First-principles data

Compound; Space group; Case; Theory; Remark; Result
adsorbed Mo(C6H6)(CO)2 on Mo(110); -; -; optB88-vdW//rev-vdW-DF2; the same calculation in rev-vdW-DF2 missed its lab check; formation energy relative to Mo(s), CH4(g), H2O(g) and H2(g) 5.85 eV
HfO2/SiO2/Si(001) structure with nitridation of the SiO2 layer; -; "Si dangling bond (backed by three Si) (charge +1; 0.8 Å into the Si from the Si/SiO2 interface at the channel's lower face; nearest its centre are Si at 0.0 Å, Si at 2.3 Å and Si at 2.3 Å) in a stack"; PBEsol on HSE06 geometries; "atoms' shifts narrowly missed their lab check; one small model of the interface"; "defect-induced initial-state Si 2p CLS of a single atom at 0.0 Å from the centre of the defect 1.03 eV; defect-induced Si 2p XPS binding energy shift in the initial-state approximation, averaged over 2 atoms located 2.3 Å from the center of the defect 0.34 eV; defect-induced initial-state Si 2p CLS of a single atom at 2.4 Å from the centre of the defect 0.39 eV; defect-induced initial-state Si 2p CLS of a single atom at 3.0 Å from the centre of the defect 0.39 eV; defect-induced initial-state Si 2p CLS of a single atom at 3.3 Å from the centre of the defect 0.23 eV; defect-induced O 1s XPS binding energy shift in the initial-state approximation for the one atom of the lower-valued of 2 types located 3.5 Å from the center of the defect 0.05 eV"
Pt(MeCp)Me3 adsorbed on amorphous Al2O3 with 7.2 F per nm²; -; coverage 0.90 per nm², intact; rev-vdW-DF2//r²SCAN+rVV10; "not checked against measurements; one small patch, and a learned potential made the glass; the surface is metastable, as it has a lower form"; adsorption energy, defined as E(adsorbate/surface) − E(surface) − E(free adsorbate) -1.03 eV
pristine Ru(0001); -; "reaction [C3H8N]* + Hf(NMe2)4 → NMe2* + [C3H8N]Hf(NMe2)3* (Hf(NMe2)4 = tetrakis(dimethylamido)hafnium) at a full inhibitor layer of trimethylamine (bound by NMe3 → C3H8N* + ½ H2; 3.2 per nm²), less one molecule per cell,, 1.57 nm² surface unit cell"; r²SCAN+rVV10; "not checked against measurements; from a constrained structure, not a true saddle"; "apparent barrier (transition state vs. separated reactants) -0.12 eV; activation barrier relative to the adsorbed state 0.97 eV"
single H atom trapped in an O vacancy in low-density amorphous InGaZnO4 (5.53 g cm⁻³); -; charge -1, H coordinated by Ga at 1.69 Å and In at 1.92 Å, nearest-neighbour O of H at 2.68 Å; r2SCAN; "a learned potential made the glass; this method's wavenumbers just missed their lab check"; "highest harmonic wavenumber of H 1550 cm^-1; H Bader charge -0.48 e"
an O vacancy with added 2 H near the interface of amorphous HfO2 on amorphous In2O3; -; 6.5 Å into the amorphous In2O3 from interface 1; r2SCAN; "one site in one model; a lower structure may be missing; the passivant doesn't stay bonded at the defect; a nearby site is lower; a lower state of another sort isn't counted; includes a wider rearrangement of the stack; an unsure charge correction; not checked against measurements"; passivation energy with respect to molecular H2 for E_F at midgap of amorphous In2O3 (exothermic < 0) -4.39 eV
amorphous In-Ga-Zn oxide (In:Ga:Zn = 4:2:3); -; "Ga atom (neighbours O at 1.80, 1.83, 1.85 and 1.86 Å; nearest metal Ga at 2.97 Å), defect-free, quenched sample 5"; HSE06 ΔSCF on r²SCAN geometries; "not checked against measurements; a learned potential made the glass"; E_B(Ga 2p) − ⟨E_B(Ga 2p, defect-free film)⟩ -0.61 eV
HfCp2Cl2 adsorbed on amorphous Si3N4 with 4.3 NH2 and 4.3 NH per nm²; -; molecular adsorption, coverage 0.86 nm⁻²; r²SCAN+rVV10; "one small patch, and a learned potential made the glass; the surface is metastable, as it has a lower form"; "shortest nonbonded H···N distance between adsorbate H and surface N 2.30 angstrom; largest Δd(Hf-Cl) on adsorption 0.046 angstrom; largest Δd(Hf-C) on adsorption -0.036 angstrom"
Mo native oxide, modeled as a-MoO3 with 4.1 OH/nm²; -; inhibitor layer of acetic acid (bound by AcOH + OH* → C2H3O2* + H2O), 1.46 nm² surface unit cell; r²SCAN+rVV10; "this method missed its lab check on layers' densities and losses; one patch of a glass that a learned potential made; the full layer is unfavourable at 200 °C and 100 Pa"; saturation uptake per unit area, until sites run out or further molecules gain over 0.6 eV less than the first 4.1 molecules per nm²
Ta; Im-3m; in shear on (110) along [1-10], other stresses relaxed; PBEsol; "not checked against measurements; the functionals may not fail in the same way"; engineering shear strain γ_m corresponding to the stress maximum 30.3 %
HfZrO4; Pc; Sb on the Hf site (Sb_Hf), polar orthorhombic phase, Hf and Zr in alternate (001) planes, charge -1, atom: O with 2 Zr at 2.12 to 2.16 Å, 1 Hf at 2.20 Å and 1 Sb at 2.32 Å, 2.3 Å from the defect; r2SCAN; -; "net Bader charge on O in the ground state -1.32 e; Δq_Bader(O) relative to the pristine bulk 0.02 e"
methylated amorphous SiO2 (a model of SiOCH), with 2.8 Si-CH3 and 1.4 OH per nm²; -; reaction O-H* + RuCpEt(CO)2 → O-RuEt(CO)2* + CpH (RuCpEt(CO)2 = dicarbonyl(cyclopentadienyl)(ethyl)ruthenium), 1.45 nm² cell; r²SCAN+rVV10; "one patch of a glass that a learned potential made; the slab may have a lower form"; Ru–O bond length of the newly formed bond in the product 1.95 angstrom
SiF3 adsorbed on bare Cu(111); -; coverage 1.14 per nm², intact; rev-vdW-DF2; -; length of the shortest adsorbate-to-surface Si-Cu bond 2.27 angstrom
gas-phase reaction AlH2F → AlF + H2; -; -; transition-state theory on PBE0-D3(BJ)//ωB97M-V with Lindemann falloff; the same calculation in ωB97M-V missed its lab check on main-group rates; log10 of the rate coefficient in s⁻¹ at 300 °C with N2 as bath gas at 100 Pa -17.7
gaseous Se(OMe)2⁺; -; doublet, cation of: dimethoxoselenium; ωB97X-D3(BJ); -; "net atomic charge of selenium in the Hirshfeld scheme 0.70 e; minimum Hirshfeld fragment charge q(OMe) of one methoxo ligand 0.14 e; maximum methoxo ligand charge (Hirshfeld) 0.15 e; Hirshfeld spin population ρ_spin(Se) 0.63; lowest single-ligand methoxide spin population (Hirshfeld analysis) 0.17; highest Hirshfeld spin population among the individual methoxo ligands 0.19"
F-43m phase of InAs with S-for-As substitution at 6.25% of the As positions (doping level 1.1×10²¹ cm⁻³); -; periodically repeated neutral impurity, at the pure host's r2SCAN+rVV10 lattice constants, SOC not included; LAK on r²SCAN geometries; "the same calculation in HSE06 missed its lab check; the sampled k-points may miss some valleys"; "increase in the optical gap ΔE_g,opt (undoped host, equal electron density in jellium) 1.411 eV; m*_opt (undoped host + jellium, same electron concentration) 0.270 m_0; unscreened free-carrier plasma energy of the undoped crystal with as many electrons and a uniform neutralising background 2.38 eV"
WSi2; I4/mmm; cleavage along the (101) plane, C11b structure, cleaved between layers 0.98 Å apart, both surfaces Si-terminated; r2SCAN; -; "traction at a rigid opening displacement of 0.15 Å 22.2 GPa; traction at a rigid opening displacement of 0.3 Å 35.0 GPa; traction at a rigid opening displacement of 0.45 Å 40.6 GPa; traction at a rigid opening displacement of 0.55 Å 41.6 GPa; traction at a rigid opening displacement of 0.6 Å 41.4 GPa; traction at a rigid opening displacement of 0.8 Å 37.1 GPa"
gaseous SnFCl2⁺; -; cation of: dichlorofluorotin; ωB97M-V//ωB97X-D3(BJ); -; ground-state multiplicity 1
4H-SiC; P6_3mc; As on the Si site next to a C antisite on the Si site (As_Si–C_Si), 4H polytype, charge +1, C1 symmetry, local vibrational mode: the 5th highest of 6 found about its light atoms, mainly a stretch of C-C, in a phonon gap; r2SCAN; "its lab check passed, but had no case like this; the defect has a further local mode, which wasn't calculated"; "harmonic frequency 690 cm^-1; harmonic frequency with ¹³C substituted for ¹²C at the defect C atom 687 cm^-1; ω_harm (¹²C → ¹³C at one C 1.69 Å from defect C) 678 cm^-1"
adsorbed NCCN on Ir(111); -; -; rev-vdW-DF2; -; "d(N_ads–Ir_surf), shortest 2.01 angstrom; d(C_ads–Ir_surf), shortest 2.03 angstrom; max. N-C bond length (adsorbate) 1.36 angstrom; r(C–C) within the adsorbate 1.42 angstrom"
TiPtSi; Pnma; geometry optimized at the r²SCAN level, axis convention b < a < c; PBEsol + Boltzmann transport with a constant relaxation time; "the same calculation in r2SCAN missed its lab check on Hall coefficients for a constant mean free path; a component's sign depends on the scattering that is assumed"; "ordinary Hall coefficient R_0 at 295 K in a weak field parallel to a (negative for electron-like carriers) -23.9 ×10⁻¹⁰ m³/C; initial slope dρ_H/dB of the ordinary Hall resistivity for B ∥ b at 295 K (negative if electron-like) 47.0 ×10⁻¹⁰ m³/C; 295 K low-field ordinary Hall coefficient (B along c, electrons negative, holes positive) 0.849 ×10⁻¹⁰ m³/C; ordinary R_H at 295 K (low-field limit, directional average, negative if electron-like) 7.97 ×10⁻¹⁰ m³/C"
bare TiN(100); -; "surface Ti atom (bonded to 5 N, and to F of the adsorbate; 0.1 Å above the adsorbate-free surface's top heavy atom) beside adsorbed atomic F, coverage 0.86 per nm²"; RPBE ΔSCF on r²SCAN+rVV10 geometries; its lab check passed, but had no case like this; ΔE_B(Ti 2p3/2) relative to the substrate line 0.79 eV
a free-standing (0001) film of 6 cation layers cut from wurtzite (P63mc) ZnO; -; bare, faces named by its polarization as cut; r²SCAN+rVV10; "not checked against measurements; the film left that phase as it relaxed, and what it became depends on the search"; "surface excess energy per unit area relative to the parent crystal, averaged over both sides 1.850 J/m^2; E_rel (ref. bulk WZ, P63mc) 347.9 meV per cation; vacuum level difference between the polar faces (positive minus negative) 0.00 eV"
amorphous multicomponent oxide with In, Ga and Zn cations in a mole ratio of 5:1:6; -; "Zn atom (bonded to 4 O; to 5 O without the defect; 2.12 Å from the defect) at interstitial H (charge -1; as a hydroxyl; nearest metals Zn at 2.1 Å, In at 2.4 Å, Zn at 2.5 Å, Zn at 2.6 Å and Zn at 2.9 Å)"; r2SCAN; "such values missed their lab check; a learned potential made the glass; the structure isn't a minimum in HSE06; it may ionize in a larger cell; metals trap two of the electrons, and in HSE06 such forms are almost never as stable as charge +1; includes a lasting rearrangement of the glass"; "⁶⁷Zn C_Q -26.4 MHz; asymmetry parameter η of the electric field gradient tensor 0.72"